DFT results

Q: What does r²SCAN give for Ta₂Ti₂GeSi (P4mm)?
A: The volumetric mass density is 9.768 g/cm^3, the mean nearest-neighbor separation is 2.610 angstrom, the unit-cell parameter a is 3.613 angstrom, the unit-cell edge length c is 7.270 angstrom and the mean bond length between the Ta site and its 5 nearest neighbours is 2.668 angstrom.